Q: What does DFT-HSE06 give for Sb vacancy in ZrRhSb (F-43m)?
A: The (+1/0) thermodynamic transition level above the valence band edge is 0.70 eV, the donor ionization energy (+1/0) is 0.84 eV, the acceptor ionization energy (0/−1) is 0.82 eV, the (0/−1) thermodynamic transition level below the conduction band edge is 0.71 eV, the (−1/−2) thermodynamic transition level above the valence band edge is 0.98 eV and the (−1/−2) thermodynamic transition level below the conduction band edge is 0.56 eV.

Task: estimate the r2SCAN+rVV10 with HSE06 band edges result for the O self-interstitial in Tl2TeO3 (thallium(I) tellurite) (P2_1/c) (remark: further charges may be stable).
Answer: (+2/0) thermodynamic transition level above the valence band edge 0.78 eV, (+2/0) thermodynamic transition level below the conduction band edge 2.32 eV, (−1/−2) thermodynamic transition level above the valence band edge 1.72 eV and (−1/−2) thermodynamic transition level below the conduction band edge 1.38 eV

Q: What does DFT-HSE06 give for the complex formed by Ta on the Zr site and Al on the Zr site in m-zirconium oxide?
A: The binding energy for (Al_Zr-Ta_Zr)⁺¹ from Al_Zr⁰ + Ta_Zr⁺¹ (isolated defects minus complex) is 0.15 eV, the binding energy for (Al_Zr-Ta_Zr)⁰ from Al_Zr⁻¹ + Ta_Zr⁺¹ (isolated defects minus complex) is 0.38 eV and the binding energy for (Al_Zr-Ta_Zr)⁻¹ from Al_Zr⁻¹ + Ta_Zr⁰ (isolated defects minus complex) is 0.15 eV.

Q: What does DFT-r2SCAN give for V7Al45(001) (C2/m) (terminated by Al over VAl6 and, on the other side, terminated by 2 Al over 3 Al)?
A: The surface energy averaged over both terminations is 1.46 J/m² and the mean tensile surface stress averaged over in-plane directions is 1.5 N/m.

Task: estimate the r2SCAN+rVV10 result for the (001) surface of C10H8Br4CdN2 (P21/c) (ending in H over H).
Answer: displacement of surface hydrogen atoms away from the middle of the slab 0.12 angstrom

Q: What does DFT-r2SCAN give for a neutral vacant Pt site in UPt3 (P6_3/mmc) (platinum-rich environment)?
A: The E_form is 1.40 eV.

Q: What does DFT-r2SCAN give for the (110) surface of CaPd4Ag (F-43m) (ending in half a plane of Pd over CaPd2Ag)?
A: The directionally averaged tensile surface stress is 1.2 N/m.

Q: What does DFT-r2SCAN give for FeCr2Se4(110) (C2/m) (terminated by a half layer of Fe over Se)?
A: The displacement of surface iron atoms away from the middle of the slab is -1.58 angstrom.

Q: What does DFT-r2SCAN give for CaYRh2Zn(001) (Imm2) (terminated by Y over Rh2Zn)?
A: The electron work function is 2.46 eV.

Q: What does DFT-HSE06 give for the (111) surface of Ba4InIrO8 (Cmmm) (ending in O over 2 Ba, from the bulk band edges)?
A: The ionization potential is 3.46 eV.

Q: What does DFT-r2SCAN give for hexagonal perovskite Ba3MgIr2O9?
A: The net magnetic moment μ is 0.00 Bohr magnetons per atom.

Q: What does r2SCAN+rVV10 with HSE06 band edges give for Se vacancy in K4GeSe4 (P-43n) (site 24i at 0.1 0.35 0.61) (remark: further charges may be stable)?
A: The (+2/+1) thermodynamic transition level above the valence band edge is 0.53 eV, the (+2/+1) thermodynamic transition level below the conduction band edge is 2.70 eV, the (+1/0) thermodynamic transition level above the valence band edge is 1.12 eV and the donor ionization energy (+1/0) is 2.11 eV.

Task: estimate the r2SCAN+rVV10 with HSE06 band edges result for antisite K on the Zn sublattice in K4ZnAs2 (R-3m).
Answer: number of singly occupied orbitals in the +2 charge state 1, number of singly occupied orbitals in the +1 charge state 0.00 and number of singly occupied orbitals in the 0 charge state 1

Task: estimate the DFT-r2SCAN result for the (0001) surface of Co3InSnS2 (R-3m) (ending in half a plane of In over S).
Answer: electron work function 4.64 eV

Q: What does r2SCAN with HSE06 band edges give for Si on the Al site in Al2CS (P-4m2) (growth conditions most conducive to defect formation)?
A: The defect formation energy at the valence band maximum (q = +1) is -0.54 eV and the defect formation energy at the valence band maximum (q = 0) is 0.61 eV.

Q: What does r2SCAN with HSE06 band edges give for P on the Si site in MgAl2SiN4 (I-42m)?
A: The (+1/0) thermodynamic transition level above the valence band edge is 4.40 eV and the donor ionization energy (+1/0) is 0.08 eV.

Task: estimate the r2SCAN+rVV10 with HSE06 band edges result for Al on Ge's site in LaInGeS4 (P21) (in the growth that favours it most).
Answer: E_form (EF at midgap) 0.10 eV

Task: estimate the r2SCAN+rVV10 result for a random alloy of La2Sb0.25Bi0.75 (I4/mmm).
Answer: average magnitude of the local La spin moment (atomic spheres) 0.23 μB

Q: What does r2SCAN with HSE06 band edges give for Mg on the Ga site in InGa3O6 (Cm) (Wyckoff position 2a (0.49, 0, 0.52)) (remark: The perfect crystal gains by a distortion that a defect or a carrier set off in another calculation, so it is probably unstable at 0 K, and these numbers are for the undistorted form)?
A: The acceptor ionization energy (0/−1) is 1.54 eV and the (0/−1) thermodynamic transition level below the conduction band edge is 1.81 eV.

Task: estimate the r2SCAN+U result for a neutral vacant Ni site in double perovskite barium nickel tungstate (nickel-rich environment).
Answer: change in net magnetisation 0.0 μB

Q: What does DFT-HSE06 give for the complex formed by a vacant N site and Sc on the Al site in w-aluminium nitride?
A: The binding energy for p-type limit, EF = Ev (isolated defects minus complex) is 0.25 eV, the binding energy for EF = Ev + Eg/2 (isolated defects minus complex) is 0.42 eV, the binding energy for n-type limit, EF = Ec (isolated defects minus complex) is 1.83 eV and the binding energy for neutral pair from neutral constituents (isolated defects minus complex) is 1.03 eV.

Task: estimate the r2SCAN with HSE06 band edges result for As on the O site in cubic yttrium(III) oxide (Ia-3) (growth conditions most conducive to defect formation) (remark: further charges may be stable).
Answer: defect formation energy at the valence band maximum (q = +3) -3.60 eV, defect formation energy at the valence band maximum (q = +2) -1.41 eV, defect formation energy at the valence band maximum (q = +1) 0.45 eV, defect formation energy at the valence band maximum (q = 0) 3.87 eV and defect formation energy at the valence band maximum (q = -1) 7.26 eV

Q: What does DFT-HSE06 give for a vacant Sn site in Cd2SnSiP4 (I-4) (remark: further charges may be stable)?
A: The (+2/+1) thermodynamic transition level above the valence band edge is 0.81 eV, the (+2/+1) thermodynamic transition level below the conduction band edge is 1.14 eV, the (+1/0) thermodynamic transition level above the valence band edge is 0.87 eV, the donor ionization energy (+1/0) is 1.09 eV, the (0/−4) thermodynamic transition level above the valence band edge is 1.74 eV and the (0/−4) thermodynamic transition level below the conduction band edge is 0.21 eV.

Q: What does r2SCAN+rVV10 with HSE06 band edges give for La on the Ca site in CaAcAgTe3 (P2_1/m) (growth conditions most conducive to defect formation)?
A: The defect formation energy at the valence band maximum (q = +1) is -0.70 eV and the defect formation energy at the valence band maximum (q = 0) is 0.75 eV.